Computed values

Crystal & System & Functional & Remark & Result \\
\hline
interstitial O in amorphous InGaZnO4 (cooled at 3 K/ps) & at a site where it rests at charge 0 as a peroxide ion, with O bonded to Ga at 1.98 Å, In at 2.13 Å, and O bonded to Zn at 2.01 Å, In at 2.23 Å & HSE06 (relaxed in HSE06) & a learned potential made the glass; not checked against measurements, and a related check on crystals missed; the RPA puts such levels lower in energy; one site in one model & transition level below conduction band (0/-2) 1.00 eV \\
N on O's site in amorphous In-Ga-Zn oxide (In:Ga:Zn = 3:2:1) & at an O site originally bonded to Ga at 1.88 Å, Zn at 2.15 Å, In at 2.17 Å, Ga at 2.25 Å & DD-PBE0 & a learned potential made the glass; not checked against measurements, and a related check on crystals missed; one site in one model & transition level below conduction band (+1/-1) 1.57 eV; transition level above valence band (+1/-1) 1.75 eV \\
nitrogen substituting for oxygen in amorphous indium gallium zinc oxide (In:Ga:Zn = 3:1:2) & at an O position whose bonds measured 1.93 and 1.94 Å to Zn and 2.05 Å to In before the defect was introduced & DFT (r2SCAN) & a learned potential made the glass; not checked against measurements, and a related check on crystals missed; the RPA puts such levels lower in energy; one site in one model & transition level below conduction band (+1/-1) 0.43 eV \\
nitrogen substituting for oxygen in amorphous indium gallium oxide with In:Ga = 3:1 & original O-site coordination: 1 Ga + 3 In at 1.85, 2.17, 2.31 and 2.32 Å, respectively & HISS & a learned potential made the glass; not checked against measurements, and a related check on crystals missed; a single hole may be bound too weakly; one site in one model; includes a lasting rearrangement of the glass & transition level below conduction band (+1/0) 1.02 eV; transition level below conduction band (0/-1) 0.88 eV; transition level above valence band (+1/0) 2.16 eV; transition level above valence band (0/-1) 2.30 eV \\